Calculated properties

bare W(110) vs. amorphous Si3N4 (4.3 nm⁻² NH2, 4.3 nm⁻² NH), initial uptake of bis(cyclopentadienyl)dimethylhafnium after the inhibitor trimethoxy(propyl)silane (100 Pa; a full layer wherever it stays), precursor pressure of 10 Pa by transition-state theory on rev-vdW-DF2//r2SCAN+rVV10 (no better than guessing on published processes) (remark: this method missed its lab check on sticking probabilities; first steps on ideal surfaces, not a film's selectivity; one patch of a glass that a learned potential made; the limits are for a further step that takes 1 s or no time; the slab has a lower form; this approach missed its lab check on selectivity) → lower limit of log10 of the uptake rate on W(110) over that on Si3N4 (150 °C) -10.1, upper limit of log10 of the uptake rate on W(110) over that on Si3N4 (150 °C) -7.5